First-principles data

[r2SCAN+rVV10] hydroxylated m-ZrO2(-111) at a bridging OH coverage of 4.5 nm⁻², N atom (bonded to 2 H and C, and to Zr of the surface; donating an H bond to O) of intact adsorbed (3-aminopropyl)triethoxysilane, surface concentration Γ = 0.75 nm⁻² (remark: a bond of the surface opens): shortest bond length N-H = 1.02 Å, longest bond length N-H = 1.03 Å, bond length N-C = 1.47 Å, bond length N-Zr (to the surface) = 2.38 Å, hydrogen-bond length from H to its acceptor (donated to O) = 1.82 Å, height above the adsorbate-free surface's top heavy atom = 1.0 Å